Simulation summary

tetragonal Ge$_2$CO$_2$ in No. 119; MACE-MPA-0+D3(BJ) (machine-learned potential); lowest zone-centre optic mode frequency (negative when imaginary) 166.4 cm^-1
rhombohedral ordered Na$_{0.5}$Li$_{0.5}$Ta$_{0.5}$Nb$_{0.5}$S$_3$ in No. 146; MACE-MPA-0 (machine-learned potential) (remark: doubtful: the cell and its end members may not have kept one structure); excess enthalpy over a mechanical mixture of R3 Li$_2$TaNbS$_6$ and R3 Na$_2$TaNbS$_6$ 7.994 meV/atom